{"formula": "tetragonal PbTiO3", "sg": "P4mm", "case": "-3% biaxial strain in the (001) plane", "xc": "r2SCANh", "calculated minimum direct energy gap [eV]": 3.862}
{"formula": "GaMg6LiO8", "sg": "P4/mmm, tetragonal", "xc": "PBE", "unit cell dimension a [angstrom]": 4.233, "lattice constant c [angstrom]": 8.490, "density [g/cm³]": 3.826, "avg. NN distance r_NN [angstrom]": 2.042}
{"formula": "Ag", "expt.": "bulk modulus = 100 GPa (fcc, commercial purity)", "xc": "RPBE", "B_0 [GPa]": 74}
{"formula": "GaSbSeTe2", "sg": "Imm2", "xc": "PBE", "volume per atom [Å3/atom]": 28.3}
{"formula": "SnHfSSe3", "sg": "P3m1, trigonal", "case": "(0001) in-plane biaxial strain of +1.5%", "xc": "HSE06@PBE", "calculated bandgap energy [eV]": 1.22}
{"formula": "LiNaSe", "sg": "F-43m, cubic", "case": "(001) in-plane biaxial strain of -0.75%", "xc": "PBE", "lowest zone-center optical phonon frequency (negative if imaginary) [cm⁻¹]": 190.0, "orientationally averaged electronic relative permittivity ε_r,∞": 4.065}
{"formula": "ScY3O6", "sg": "R3, rhombohedral", "xc": "SevenNet-0 (machine-learned potential)", "enthalpy of formation [eV/atom]": -3.54}
{"formula": "TiSnBa2O6", "sg": "Fm-3m, cubic", "xc": "HSE06", "calculated minimum direct energy gap [eV]": 4.500}
{"formula": "NbFeBa2O6", "sg": "P4/mmm, tetragonal", "xc": "LDA", "remark": "not the ground state; doubtful: it includes the strain energy of another functional's geometry", "enthalpy of formation [eV/atom]": -2.86}
{"formula": "zinc-blende BN", "case": "-3% uniaxial deformation along [111]", "expt.": "unstrained BN (zincblende, F-43m): band gap = 6.4 eV (300 K)", "xc": "GW (G₀W₀@LDA)", "calculated bandgap energy [eV]": 6.22}
{"formula": "ordered In0.25Ga0.375Al0.375N", "sg": "Pm, monoclinic", "case": "(100) in-plane biaxial strain of +0.5%", "xc": "PBEsol", "longest In–X distance (X = first-shell neighbor) [angstrom]": 2.158, "strain perpendicular to the (100) plane [%]": -0.421}
{"formula": "ordered WS1.5Se0.5", "case": "two-dimensional structure, uniaxial ε = +4% along the shortest lattice translation", "xc": "HSE06", "remark": "doubtful", "E_vac − E_VBM [eV]": 5.72}